| compound | symmetry | method | remark | H2 dissociation barrier starting from the gas-phase molecule at the r2SCAN level [eV] | r2SCAN dissociative adsorption energy of H2 (adjacent fragments) [eV] | r²SCAN transition state energy for dissociative chemisorption of H2 [eV] |
|---|---|---|---|---|---|---|
| (0001)-oriented ZrMg2N2 surface | P-3m1 | DFT-r2SCAN | on (0001), next to Mg | 0.665 | -1.49 | 0.67 |